Q: What does r²SCAN give for S replacing Se (next to 2 Sn and 1 V) in a sheet of Se4SnV (12.5% S)?
A: The density of states within about 0.4 eV of the Fermi level is 0.354 states/eV per atom, the spin polarisation near the Fermi level is 61.55 %, the net spin moment of the cell is 2.219 μB and the largest spin moment on one atom is 1.341 μB.

Q: What does OFR2 give for CGe4Sn [Cm]?
A: The density of states within about 0.4 eV of the Fermi level is 0.118 states/eV per atom.

Q: What does HSE give for Te replacing Ti in antiferrodistortive O3SrTi (1 in 8) (remark: doubtful: it includes the strain energy of another functional's geometry)?
A: The substitution energy is 9.12 eV.

Q: What does r²SCAN give for a neutral Cu vacancy in BaCu2Al3 [P6/mmm] (36-atom cell)?
A: The mean outward shift of the defect site's first shell of neighbours is 0.042 Å and the largest shift of a host atom is 0.073 Å.

Task: estimate the HSE result for Ag replacing Au in AuC2K [P4/mmm] (1 in 8).
Answer: computed widest gap near the Fermi level 2.928 eV and computed gap between filled and empty levels 2.928 eV

Task: estimate the GGA-PBEsol result for Ba2BiNiO6 [I4/mmm].
Answer: volume 13.5 Å³/atom

Task: estimate the HSE result for HfO4Zr [I4_1md].
Answer: computed widest gap near the Fermi level 5.935 eV and computed gap between filled and empty levels 5.935 eV

Q: What does TM give for the BiCaO3 (010) surface [P2_1/c] (6.0 Å film)?
A: The electron affinity is 4.18 eV.

Task: estimate the GGA-PBEsol result for MgAg3 [P63/mmc].
Answer: energy of formation -0.17 eV/atom

Task: estimate the TPSS result for a neutral Sc interstitial in ScInN2 [P1] (24-atom cell).
Answer: computed widest gap near the Fermi level 1.355 eV and computed gap between filled and empty levels 0.000 eV

Task: estimate the PET-OMat-S (machine-learned potential) result for Co5Fe2Ni2Pd3 [C2/m].
Answer: transverse speed of sound in a polycrystal 2.752 km/s and elastic Debye temperature 397.2 K

Task: estimate the HSE result for HfSb2Ta [P2_1].
Answer: transverse speed of sound in a polycrystal 2.382 km/s and elastic Debye temperature 288.1 K

Task: estimate the GGA-PBEsol result for Cs2F2I4Ru [I4/mmm].
Answer: energy of formation -1.36 eV/atom

Q: What does GGA-PBEsol give for the As2Ga2InSb (010) surface [Cm] (4.2 Å film)?
A: The computed band gap is 1.33 eV.

Q: What does HISS give for the (001) surface of TiV [P4/nmm] (6.4 Å film)?
A: The work function is 3.23 eV.

Q: What does r²SCAN give for the Ir2Sc3Zn (110) surface [P4/mmm] (4.5 Å film)?
A: The surface energy is 1.53 J/m2.

Q: What does GGA-PBEsol give for Rh substituting for In in chalcopyrite CuInS2 [I-42d] (1 in 8)?
A: The computed gap between filled and empty levels is 0.000 eV.

Task: estimate the r2SCAN+rVV10 result for C substituting for O (site 3 of 4) in NbVO5 [Pnma] (1 in 20).
Answer: net spin moment of the cell 2 μB and largest spin moment on one atom 0.880 μB

Task: estimate the GGA-PBEsol result for Bi2Cu2HfO4SSe [Cmcm] (remark: doubtful: the cell and its end members may not have kept one structure).
Answer: energy of mixing from Cu2Bi2HfO4Se2 and Cu2Bi2HfO4S2 in the I4/mmm structure 3.315 meV/atom

Task: estimate the mBJ result for a neutral F vacancy in YBiO2F2 [P-4m2] (24-atom cell).
Answer: net spin moment of the cell 1 μB and largest spin moment on one atom 0.207 μB

Q: What does r²SCAN give for Cu5Ni [C2/m]?
A: The density of states within about 0.2 eV of the Fermi level is 0.419 states/eV per atom.

Task: estimate the GGA-PBEsol result for AgBa6Mg5 [Cmmm] (remark: without LO-TO splitting).
Answer: top optical phonon 164 cm-1

Q: What does GGA-PBEsol give for Ga4O8Si [C2/m]?
A: The energy of formation is -2.10 eV/atom.

Task: estimate the PET-OMat-S (machine-learned potential) result for a neutral Nb vacancy (next to 1 Ge, 7 Mo and 6 Nb) in Nb6Mo5Ge [C2/m] (24-atom cell, from the pure elements).
Answer: defect formation energy 3.90 eV

Q: What does r2SCAN+D3(BJ) give for Cl replacing S (site 2 of 3) in S3SeSnTa [P3m1] (1 in 12)?
A: The lattice constant a is 3.559 Å, the lattice constant c is 12.07 Å, the mean distance from the doped site to its 3 nearest neighbours is 2.703 Å and the change in volume per atom is 1.344 %.

Task: estimate the r²SCAN result for a neutral He interstitial in MgTlO6I [P312] (27-atom cell, from the pure elements).
Answer: defect formation energy 0.77 eV

Task: estimate the HSE result for Bi replacing S in HINa2S [P-1] (1 in 6) (remark: doubtful: the result may have an error that comes from the set-up or the analysis).
Answer: largest spin moment on one atom 0.057 μB

Task: estimate the r²SCAN result for the NiRu4Y5 (101) surface [P4/mmm] (9.9 Å film).
Answer: mean distance to the nearest neighbour 2.754 Å, distance between the film's outermost nuclei 9.026 Å and shortest distance between two atoms 2.509 Å

Q: What does GGA-PBEsol give for a neutral vacant P site (next to 1 Hf and 8 Ti) in HfP2Ti3 [I4mm] (30-atom cell, from the pure elements)?
A: The defect formation energy is 4.88 eV.

Q: What does HSE06+D3(BJ) give for Hg replacing Ga (site 3 of 6) in Ga6S3Se2Te [P3m1] (1 in 18)?
A: The computed gap between filled and empty levels is 0.000 eV.

Task: estimate the PET-MAD-S 1.6 (machine-learned potential) result for Al replacing Ge in GeSi6Sn [P3m1] (1 in 4).
Answer: substitution energy 0.56 eV

Q: What does DFT-LDA give for the (010) surface of GaAlN2 [Pna21] (15.7 Å film)?
A: The electron affinity is 3.55 eV.